Simulation summary

gaseous CuO, name: copper monoxide / PBE0-D3(BJ)//ωB97X-D3(BJ) (remark: not checked against measurements; lacks the spin-orbit correction) / VEA 1.31 eV
2H-WSe2 (space group P63/mmc), Si on Se's site / DD-RSH-CAM / no-phonon line energy for electron trapping by the defect in charge state 0 0.92 eV / Franck–Condon shift for electron capture at charge 0 0.27 eV / average phonon energy for electron capture in charge state 0 34 meV / lower bound on the Huang–Rhys factor S for electron capture in charge state 0 7.7 / classical nonradiative multiphonon (NMP) barrier for electron capture in charge state 0 0.40 eV / E_em (radiative e⁻ capture, initial charge 0) 0.65 eV
individual molybdenum adatom on a two-monolayer pseudomorphic copper film on Ir(111) / r2SCAN+rVV10 (remark: the adatom is metastable, as it's lower once it enters or rearranges the surface; functionals disagree on its spin; the added element's arrangement is assumed) / d_min(adatom–Cu) at the lowest-energy adsorption site 2.46 Å / perpendicular height over the clean surface's highest atom, in the most favorable site 1.33 Å / Bader charge at the preferred adsorption site 0.41 e / adatom spin moment magnitude (Hirshfeld) at the preferred adsorption site 3.55 Bohr magnetons
clean TiN(100), MoCl5 adsorbed on a full inhibitor layer of 1-hexyne (bound by BuCCH → C6H9* + ½ H2; 5.6 per nm²), less one molecule per cell,, 1.78 nm² cell / optB88-vdW//r2SCAN+rVV10 (remark: not checked against measurements; the adsorbed precursor is ionized, so this holds only at about one per cell) / molecular adsorption energy (negative if bound) -1.60 eV